DFT results

* SnSi3Ge4 [R3m]: GGA-PBEsol electronic density of states near the Fermi level (within about 0.2 eV) 0.076 states/eV per atom
* Pb4GeSn3 [P-43m]: HSE electronic density of states near the Fermi level (within about 0.2 eV) 0.139 states/eV per atom
* Al1 Ta5 [Cmmm, orthorhombic]: r2SCAN-L electronic density of states near the Fermi level (within about 0.2 eV) 1.004 states/eV per atom
* Be2Ti [P6/mmm]: r²SCAN electronic density of states near the Fermi level (within about 0.2 eV) 0.597 states/eV per atom, mean Fermi speed 4.132 10⁵ m/s, direction-averaged Drude plasma frequency 4.935 eV, Drude ħω_p (ab-plane component) 4.690 eV, Drude ħω_p (c-axis component) 5.393 eV, orientationally averaged ρλ figure of merit 8.825 10⁻¹⁶ Ω m²
* Au1 Zn5 [P-62m, hexagonal], (0001) biaxial strain, ε∥ = -1.5%, ε⊥ = 0: PBEsol+SOC electronic density of states near the Fermi level (within about 0.2 eV) 0.180 states/eV per atom
* Cu4 S1 Se1 Te2 [P3m1, trigonal], (10-10) biaxial strain, ε = +3%: HSE electronic density of states near the Fermi level (within about 0.2 eV) 0.461 states/eV per atom, ΔE vs. the undeformed cell -3.195 meV atom⁻¹, average of the two in-plane principal stresses (tension taken as positive) -0.432 GPa
* SnVGe2 [Pmc21]: MGGAC (remark: doubtful) electronic density of states near the Fermi level (within about 0.2 eV) 0.674 states/eV per atom
* Ga2Al2N3P [P3m1], at 5 GPa: HSE electronic density of states near the Fermi level (within about 0.2 eV) 0.038 states/eV per atom
* Cu1 Hf1 Ni2 [I-4m2, tetragonal]: r2SCAN+rVV10 electronic density of states near the Fermi level (within about 0.2 eV) 0.278 states/eV per atom, mean Fermi speed 5.748 10⁵ m/s
* B1 C1 Hf2 [I41/amd, tetragonal]: LAK electronic density of states near the Fermi level (within about 0.2 eV) 0.322 states/eV per atom
* SrZn5 [F-43m]: GGA-PBEsol electronic density of states near the Fermi level (within about 0.2 eV) 0.365 states/eV per atom
* Ca1 Ga4 [I4/mmm, tetragonal], at the lattice parameters of BaGa4: HSE electronic density of states near the Fermi level (within about 0.2 eV) 0.214 states/eV per atom
* Ba1 In3 Ru1 [Pm-3m, cubic]: r²SCAN electronic density of states near the Fermi level (within about 0.2 eV) 0.607 states/eV per atom, direction-averaged Drude plasma frequency 2.768 eV, orientationally averaged ρλ figure of merit 23.88 10⁻¹⁶ Ω m²
* In1 Se2 Sn1 Zn3 [R-3m, rhombohedral], at the lattice parameters of Ni3InSnSe2: r²SCAN electronic density of states near the Fermi level (within about 0.2 eV) 0.136 states/eV per atom
* Cu2 Mo1 [I4/mmm, tetragonal]: rSCAN electronic density of states near the Fermi level (within about 0.2 eV) 0.592 states/eV per atom, mean Fermi speed 5.558 10⁵ m/s
* Ag1 Ga2 La1 Pd1 [I-4m2, tetragonal]: r²SCAN electronic density of states near the Fermi level (within about 0.2 eV) 0.754 states/eV per atom
* F2 Fe2 O1 Pb2 S2 [I4/mmm, tetragonal], (001) biaxial strain, ε = -1%: GGA-PBEsol electronic density of states near the Fermi level (within about 0.2 eV) 0.496 states/eV per atom, spin polarisation of the electronic states near the Fermi level -32.62 %, largest local magnetic moment (spin contribution) 2.881 Bohr magnetons, ΔE vs. the undeformed cell 1.583 meV atom⁻¹, average of the two in-plane principal stresses (tension taken as positive) -1.646 GPa
* ZnZr3 [Pmmn]: r²SCAN electronic density of states near the Fermi level (within about 0.2 eV) 0.913 states/eV per atom
* RbIn2 [Imma]: HSE electronic density of states near the Fermi level (within about 0.2 eV) 0.595 states/eV per atom, G_VRH 9.81 GPa, E_Hill 25.38 GPa, ν (Hill average) 0.293, vL (polycrystal) 2.575 km/s, transverse sound velocity vt of the polycrystalline aggregate 1.392 km/s
* B6 Sc2 W1 [P6/mmm, hexagonal]: TM electronic density of states near the Fermi level (within about 0.2 eV) 0.114 states/eV per atom
* Au2 Mg1 Sc1 Si2 [P-6m2, hexagonal]: GGA-PBEsol electronic density of states near the Fermi level (within about 0.2 eV) 0.329 states/eV per atom, G_VRH 59.14 GPa, E_Hill 151.3 GPa, elastic constant C11 225.8 GPa, elastic constant C12 98.30 GPa, elastic constant C13 66.67 GPa
* Co2 In3 Nb3 [P-62m, hexagonal]: LDA electronic density of states near the Fermi level (within about 0.2 eV) 0.817 states/eV per atom, spin polarisation of the electronic states near the Fermi level -6.33 %, largest local magnetic moment (spin contribution) 0.535 Bohr magnetons
* L1₂-ordered Pt3Ag, (001) biaxial strain, ε∥ = +2.4%, ε⊥ = 0: WC electronic density of states near the Fermi level (within about 0.2 eV) 1.003 states/eV per atom, mean Fermi speed 3.946 10⁵ m/s
* Cu5Si [R32], on the lattice of Cu5Ge: mBEEF electronic density of states near the Fermi level (within about 0.2 eV) 0.285 states/eV per atom